First-principles data

* bare anatase TiO2(101), Cl atom (bonded to Ti, and to Ti of the surface; one of 3 alike) of intact adsorbed TiCl4, coverage 0.86 per nm²: HSE06 ΔSCF on r2SCAN+rVV10 geometries (remark: its lab check passed, but had no case like this) core-level Cl 2p3/2 binding energy (from the vacuum level of the adsorbate-free surface, calibrated to one measured line) 203.77 eV
* hafnium zirconate (Pc), oxygen divacancy (V_O–V_O), on the O site with 2 Hf + 1 Zr neighbours at a mean 2.11 Å and the O site with 2 Hf + 2 Zr neighbours at a mean 2.19 Å, net spin 0 μB at charge +2 and 1 μB at charge +1: DD-r2SCAN (remark: a lower electronic state was found; the host also self-traps holes; such barriers missed their lab check, and real ones can be far lower) Marcus capture barrier (hole capture at charge +1) 1.77 eV
* the reaction HCHO* → HCO* + H* on Si/Ti-terminated Ti5Si3(0001): RPBE//rev-vdW-DF2 (remark: the program warned about an electronic state) activation barrier from the adsorbed reactant 0.98 eV, energy of the transition state relative to the gas-phase reactant -1.27 eV
* a-HfO2/a-In3GaZn2O8 stack, Hf atom (bonded to 7 O at 2.03 to 2.30 Å; bonded to the added O; 3.2 Å into the amorphous HfO2 from the interface) at interstitial O (charge -2; 2.7 Å into the amorphous HfO2 from the interface) in a stack: r2SCAN ΔSCF on HSE06 geometries (remark: atoms' shifts narrowly missed their lab check; one small model of the interface; includes a wider rearrangement of the stack; atoms move off their sites; the frozen core made Hf's shifts 21% too large in test molecules) core-level Hf 4f binding-energy shift (relative to the mean line inside the amorphous HfO2 without the defect) -0.21 eV
* zinc-blende boron monophosphide (F-43m), interstitial C, net charge: +1, unpaired electrons: 1: HSE06 (partly with r2SCAN force constants) + T-matrix (remark: not checked against measurements; leaves out scattering by the defect's spin or reorientation; from a small supercell, whose images affect the defect strongly) lowest resonant phonon-scattering frequency (sharp or broad, from the scattering phase shifts) 5.8 THz
* the gas-phase abstraction Ta(CH3)3Cl2 + H → Ta(CH2)(CH3)2Cl2 + H2: PW6B95-D3(BJ)//ωB97X-D3(BJ) (remark: the same calculation in ωB97M-V missed its lab check on activation energies) activation enthalpy at 298 K (from separated reactants, doublet path) 19.8 kJ/mol
* amorphous Ga-Zn oxide (Ga:Zn = 1:5), Ga atom (bonded to 4 O at 1.83 to 1.87 Å), defect-free, quenched sample 5: LAK on r2SCAN geometries (remark: such values missed their lab check; a learned potential made the glass) quadrupole coupling C_Q of ⁷¹Ga -9.5 MHz
* amorphous Ga-Zn-O with Ga:Zn = 1:1, Ga atom (bonded to 4 O at 1.81 to 1.87 Å) (the 3rd highest in coupling of 3 such), quenched structure 8, no defects: LAK on r2SCAN geometries (remark: such values missed their lab check; a learned potential made the glass) quadrupole coupling C_Q of ⁷¹Ga 9.2 MHz